Simulation summary

| formula | space group | theory | remark | mixing energy relative to Au and Rh in the Fm-3m structure [meV per atom] |
|---|---|---|---|---|
| RhAu | No. 123 | LDA+SOC | doubtful: it includes the strain energy of another functional's geometry | 224.2 |